## (101) face of alpha-cristobalite SiO2 with 2.4 O-bound trimethylsilyl groups and 2.4 OH groups per square nanometre, C atom (in C7H6O; bonded to H and 2 C; one of 5 alike) of reacted benzaldehyde (turned into C8H9O (with CH3 from the slab, on Si)), adsorbed at an areal density of 0.61/nm²
PBEsol ΔSCF on r²SCAN+rVV10 geometries results
remark: not checked against measurements; one of several forms of this termination; other products may be lower
core-level C 1s binding-energy shift (relative to C bonded to H and 2 C in gaseous benzaldehyde, 1.39 and 1.39 Å from its heavy neighbours): -1.69 eV